First-principles data

orthorhombic Li$_{3}$FeN$_{2}$ (lithium iron nitride) (Ibam) ([010] axis strained uniaxially by +2.4%) was studied in PBEsol, where its cell volume per atom equals 9 Å^3/atom. Within PBE0@PBE, tetragonal HfGeO$_{4}$ (hafnium germanate) (P-42$_{1}$m) is found to have a calculated band gap E$_{g}$ of 5.1 eV.